[HISS] Hf on Si's site near the interface of orthorhombic Hf0.5Zr0.5O2(100) on amorphous SiO2, 1.0 Å into the amorphous SiO2 from interface 2, at a site bonded to 5 O (remark: one site in one model; a metastable level in HSE06; the same calculation in HSE06 missed its lab check): defect charge transition energy (+1/0) above the valence band edge of orthorhombic Hf0.5Zr0.5O2 = 1.90 eV
[HISS] an O vacancy with added N near the interface of orthorhombic Hf0.5Zr0.5O2(100) on amorphous Al2O3, 0.0 Å into the amorphous Al2O3 from interface 1 (remark: one site in one model; a metastable level in HSE06; includes a wider rearrangement of the stack; the same calculation in HSE06 missed its lab check): defect charge transition energy (+4/+3) above the valence band edge of orthorhombic Hf0.5Zr0.5O2 = 2.25 eV